DFT results

compound	symmetry	system	method	remark	result
W at the (11-22)[1-100] symmetric tilt grain boundary in hcp Ru	-	substituting for Ru, 1.06 solute atoms per nm²	r2SCAN + Landauer transport	this method missed its lab check on pure metals' clean boundaries; may not be converged	impurity-induced excess boundary resistance (resistance × area) 0.039 fΩ m²; specific resistance 0.431 fΩ m²; 1 − T̄ (T̄ = mean electron transmission probability) 42.0 %; Landauer conductance per unit cross-sectional area 0.9747 ×10¹⁵ S/m²
hafnium (Hf)	P6_3/mmc	N–vacancy complex, equilibrated vacancies, P_N2 = 1 bar, provided no compound phase forms	RPBE on rescaled r2SCAN geometries	not checked against measurements; a site further from the vacancy may bind it more; beyond the dilute limit, so only a formal value	log10 of the nitrogen solubility (atoms per host atom) at 100 °C 6.5; log10 of the nitrogen solubility (atoms per host atom) at 400 °C 2.0; log10 of the nitrogen solubility (atoms per host atom) at 800 °C 0.0